Experiment gives unstrained CoPd (phase not stated) an ordered moment of 1.97 μB (for Co, neutron diffraction). CoPd (Cmmm) (uniaxial strain ε = -1% along [001]) was studied in DFT (PBEsol), where its electronic density of states near the Fermi level (within about 0.2 eV) equals 0.990 states/eV per atom, its spin polarisation of the electronic states near the Fermi level equals -73.01 %, its max. atomic spin moment ms equals 1.883 Bohr magnetons, its total energy per atom referenced to zero strain equals 0.542 meV/atom and its σ_uniaxial (tensile > 0) equals -1.358 GPa.